Within ωB97M-V/SMD//B3LYP-D4 with no outer waters, the aqueous conversion of [Ti(SO3)(OH)2(H2O)2] (distorted octahedral, singlet, ligand bound by 2 O) to [Ti(SO3)(OH)2(H2O)] (trigonal bipyramidal, singlet, ligand bound by 2 O) (balanced by liquid water; ligand, in any protonation state: sulfite) (remark: not checked against measurements) is found to have a change in standard Gibbs free energy at 25 °C of 10.4 kJ/mol.